Calculated properties

Compound, Case, Functional, Remark, "ΔEa,app (covered − clean), with gas-phase reference states [eV]"
reaction Ru(Me-amd)2(CO)2* → Ru(Me-amd)(CO)2* + Me-amd* on Ru(10-15) precovered with 5.9 O per nm², "1.69 nm² cell, Me-amd: N,N'-dimethylacetamidinate", optB88-vdW//rev-vdW-DF2, "the same calculation in rev-vdW-DF2 missed its lab check on clean surfaces' barriers; the layer rearranges into a higher form than its reference, and a lower one may exist; the search may have missed a lower arrangement of the layer; it binds differently on the clean surface", 1.56